DFT results

NiAs-type ScTe (space group P6$_{3}$/mmc), (11$\bar{2}$0) in-plane biaxial strain of +2%, no out-of-plane cell relaxation by r²SCAN -> calculated band gap 0.00 eV
MgCdZn2S4 (space group P-42m) by r²SCAN+D3(BJ) -> calculated band gap 2.65 eV
AuPdSn (space group Imm2) by HSE06 (remark: doubtful: it relaxed to a cell whose proportions differ from the given one's by over 8%) -> calculated band gap 0.00 eV
F4 Sn1 (space group I4$_{1}$md) by PBEsol -> calculated band gap 3.13 eV
Ca1 Cl6 Ge1 Na2 (space group R3), under 0.5 GPa pressure by TASK -> calculated band gap 5.03 eV
As2 Ba1 Sr2 (space group P$\bar{3}$m1) by B1WC -> calculated band gap 2.14 eV
Cu3 Nb1 (space group I4/mmm), keeping the NbAl$_{3}$ lattice by r²SCAN -> calculated band gap 0.00 eV
InAlTeS2 (space group Cm) by HSE06+D3(BJ) -> calculated band gap 1.26 eV